DFT results

monoclinic Li2AsPS6 (Cm), under biaxial strain of +3% in the (100) plane, other dimensions fixed by DFT (PBE) -> orientationally averaged effective hole mass (harmonic average) 1.087 m0, strain-induced change in total energy 2.760 meV per atom, average in-plane stress (tensile positive) 0.589 GPa
Sn (P63/mmc) by GFN1-xTB (tight binding) (remark: without LO-TO splitting) -> highest optical phonon frequency at Γ 221 1/cm; vs measured: Sn (β-Sn, I41/amd): highest zone-centre phonon 126.6 cm⁻¹ (Γ5 mode, zero-pressure value of fit to pressure data, Raman spectroscopy)
rhombohedral ordered Sn0.5Ge0.25Si0.25 (R3m) by RPBE -> density of electronic states g(E) within roughly 0.2 eV on either side of the Fermi level 0.178 states/eV per atom, mean magnitude of the group velocity on the Fermi surface 4.702 10⁵ m/s, G_VRH 24.25 GPa, polycrystalline Young's modulus (Hill) 61.13 GPa, c11 71.34 GPa, c12 29.31 GPa
antimony(III) sulfide, freestanding sheet by optB88-vdW -> IP 6.37 eV
rhombohedral Lu2ScAlO6 (R-3), +1.5% shear deformation between [1-100] and [0001] by DFT (PBEsol) -> strain-induced change in total energy 0.503 meV per atom, shear stress σ_s 0.940 GPa
tetragonal BiSi2TaO8 (I-4m2) by DFT (PBE) -> volume per atom 11.8 Å^3/atom
orthorhombic ZrTa7Si8 (Pmmm) by revTPSS -> calculated VBM–CBM gap 0.00 eV
monoclinic BaNCTeCl (P21/m), under biaxial strain of +2.4% in the (100) plane, other dimensions fixed by DFT (PBE) (remark: doubtful) -> orientationally averaged effective hole mass (harmonic average) 1.833 m0
orthorhombic SiSe2 (Ibam) by GLLB-SC -> orientationally averaged effective hole mass (harmonic average) 1.392 m0
tetragonal HfZr2NbO8 (P-4m2), -1.5% (001) biaxial strain by DFT (PBE) -> strain-induced change in total energy 9.209 meV per atom, average in-plane stress (tensile positive) -8.571 GPa
hexagonal HfSiC2 (P63mc), +0.5% (0001) biaxial strain by DFT (PBE) -> strain-induced change in total energy 0.677 meV per atom, average in-plane stress (tensile positive) 1.603 GPa
monoclinic Pd3Ni5 (P2/m), +2.25% shear deformation between [100] and [010] by DFT (PBEsol) -> density of electronic states g(E) within roughly 0.2 eV on either side of the Fermi level 1.602 states/eV per atom, DOS spin polarization near E_F -75.51 %, largest local magnetic moment (spin contribution) 0.771 μB, strain-induced change in total energy 2.029 meV per atom, shear stress σ_s 2.372 GPa
molybdenum by SCAN (remark: doubtful) -> density of electronic states g(E) within roughly 0.2 eV on either side of the Fermi level 0.558 states/eV per atom
trigonal ordered Al0.75Ga0.25N (P3m1), +3% shear deformation between [1-100] and [0001] by DFT (PBE) -> mean nearest-neighbour distance 1.910 angstrom, shortest N–neighbor distance in the first coordination shell 1.903 angstrom, first-shell N bond distance (max.) 1.988 angstrom
cubic LuGa3 (Pm-3m) by rev-vdW-DF2 -> density of electronic states g(E) within roughly 0.2 eV on either side of the Fermi level 0.382 states/eV per atom, mean magnitude of the group velocity on the Fermi surface 8.015 10⁵ m/s, G_VRH 39.08 GPa, polycrystalline Young's modulus (Hill) 99.08 GPa, c11 122.1 GPa, c12 45.60 GPa
rhombohedral boron subphosphide (R-3m), at p = 3 GPa by HSE06@PBE -> calculated minimum vertical band gap 3.489 eV